{"formula": "AgCuNiSn", "sg": "F-43m", "xc": "DFT-PBE", "remark": "without LO-TO splitting", "highest Γ-point phonon frequency [cm^-1]": 168}
{"formula": "InGaAsSb", "sg": "Cm", "xc": "DFT-PBEsol", "formation energy from the elements [eV/atom]": -0.1}
{"formula": "InGa3O6", "sg": "Cm", "case": "-3% (010) biaxial strain, out-of-plane dimension fixed", "xc": "DFT-PBE", "remark": "doubtful", "harmonic average of the effective mass of holes over crystal directions [m₀]": 1.322, "strain energy [meV/atom]": 23.35}
{"formula": "Ca2GaSn", "sg": "Amm2", "xc": "WC", "electronic DOS in a window of about ±0.2 eV centered on the Fermi energy [states/eV per atom]": 0.321, "mean magnitude of the group velocity on the Fermi surface [10⁵ m/s]": 4.359}